1. Pt5Cu2Ga (Pbam): HSE06 hybrid DFT theoretical band gap 0.00 eV
2. Ni3PdCu (Cmcm): DFT (PBEsol) theoretical band gap 0.00 eV
3. Na2ScSbSe3S (Pm): PET-OMat-S+D3(BJ) (machine-learned potential) transverse speed of sound in a polycrystal 2.585 km/s, elastic Debye temperature 300.2 K
4. La2Co3Ir3Rh4 (Imm2): DFT (PBEsol) density 12.39 g/cm³, mean distance to the nearest neighbour 2.599 Å, lattice constant a 8.532 Å, lattice constant b 8.875 Å, lattice constant c 5.107 Å, mean distance from Ir to its 8 nearest neighbours 2.591 Å
5. TiNiGe (P-62m): r2SCAN meta-GGA energy of formation -0.67 eV/atom
6. Y8PSe4S3 (R-3m), neutral Vac_Y center (next to 3 S and 3 Se), 32-atom supercell: HSE12s density of states within about 0.4 eV of the Fermi level 0.309 states/eV per atom
7. KTlHgSnTe4 (I222): DFT-LDA energy of formation -0.39 eV/atom
8. Cu2NiIn (Cmcm): r2SCAN meta-GGA (remark: doubtful: two programs disagree under PBEsol) reflectance at 589 nm 57.99 %, extinction coefficient at 589 nm 3.400